NaFeO3 (R-3, #148) by r2SCAN → magnetic moment 0.00 μB/atom
RbVBr6 (F-43m, #216) by HSEsol → calculated direct gap Eg,dir 1.319 eV, median optical excitation energy 2.709 eV
WIrCoCu (F-43m, #216) by LDA → D(E) averaged from about 0.2 eV below to about 0.2 eV above EF 0.750 states/eV per atom, average Fermi velocity 2.433 10⁵ m/s, spin polarisation near the Fermi level 23.09 %, largest atomic spin magnetic moment 0.803 Bohr magnetons
AgCuAl2S4 (I-42m), at 10 GPa by HSE06 (remark: doubtful) → CBM effective mass 0.46 m0